Pd6Ni2Ti [C2/m] | r2SCAN + SOC | orbital moments (spins along [0.08 0 1], Ti) -0.004 μB | orbital moments (spins along [0.08 0 1], Ni) 0.070 μB
C16H13Cl2P [P-1] | r2SCAN+rVV10 shifted to the HSE06 gap | calculated onset above band gap 0.27 eV
AuK2H3 [C2/c], recoil-free γ-ray resonance absorption by gold-197 | DFT-r2SCAN | quadrupole splitting (Au) 8.73 mm/s | field gradient Vzz (Au) 78.3 ×10²¹ V/m² | field gradient's asymmetry (Au) 0.56
HgMgSe2 [Pmn21] | r2SCAN+rVV10 | field gradient Vzz (Hg) -1.21 ×10²¹ V/m² | field gradient's asymmetry (Hg) 0.73
ZnCd2O3 [Imm2] | DFT-r2SCAN | rms displacement along one axis at 0 K (Cd) 0.043 Å | rms displacement along one axis at 0 K (Zn) 0.045 Å | rms displacement along one axis at 0 K (O) 0.058 Å
AuRhY3 [P-1], recoil-free γ-ray resonance absorption by gold-197 | DFT-r2SCAN | quadrupole splitting (Au) -0.75 mm/s | field gradient Vzz (Au) -6.59 ×10²¹ V/m² | field gradient's asymmetry (Au) 0.69
Pd3Au2In2 [C2/m] | DFT-r2SCAN | field gradient Vzz (Au) 8.50 ×10²¹ V/m² | field gradient's asymmetry (Au) 0.00 | quadrupole coupling size (Au) 112 MHz | highest NQR line (Au) 56.2 MHz
ZnMgO2 [Pmc21], electron transport | PBEsol on HSE06 bands | drift mobility at 300 K (a) 200 cm²/(V s) | drift mobility at 300 K (b) 200 cm²/(V s) | drift mobility at 300 K (c) 140 cm²/(V s)
AuAg7F12 [Immm], recoil-free γ-ray resonance absorption by gold-197 | DFT-r2SCAN | quadrupole splitting (Au) -1.51 mm/s | field gradient Vzz (Au) -14.1 ×10²¹ V/m² | field gradient's asymmetry (Au) 0.26
Mg23Sr6 [Fm-3m] | DFT-r2SCAN | plasma frequency 2.43 eV | rms Fermi velocity 3.36 ×10⁵ m/s | resistivity times mean free path 31.2 ×10⁻¹⁶ Ω m² | spin polarisation of current -4 %
amorphous BaO on Si | r2SCAN with hybrid band edges (remark: a learned potential made the glass; this method failed its lab check) | electron barrier 0.726 eV | hole barrier 2.127 eV
Al4RuCo3 [P4/mmm] | DFT-r2SCAN | colour CIELAB (b*) 9 | colour CIELAB (C*) 9
IrPt5Se12 [C2/m], recoil-free γ-ray resonance absorption by iridium-193 | r2SCAN+rVV10 | quadrupole splitting (Ir) 1.93 mm/s | field gradient Vzz (Ir) 12.5 ×10²¹ V/m² | field gradient's asymmetry (Ir) 0.01
CuSeO4 [P-1] | DFT-r2SCAN | rms displacement along one axis at 298 K (Cu) 0.110 Å | rms displacement along one axis at 298 K (Se) 0.098 Å | rms displacement along one axis at 298 K (O) 0.130 Å
Mn4CrTa5 [P4/mmm] | r2SCAN + SOC | magnetic anisotropy constant 0.090 MJ/m³ | magnetic anisotropy energy 0.080 meV per magnetic atom
CeAuGe [P63/mmc] | DFT-r2SCAN | field gradient Vzz (Au) 41.8 ×10²¹ V/m² | field gradient's asymmetry (Au) 0.00 | quadrupole coupling size (Au) 553 MHz | highest NQR line (Au) 277 MHz